compound, symmetry, method, average DOS within approximately ±0.4 eV of the Fermi level [states/eV per atom]
ZrTiSe2Te2, Pm, vdW-DF2, 0.423
tetragonal Al3CuNi3Pt, P4mm, PBEsol, 0.426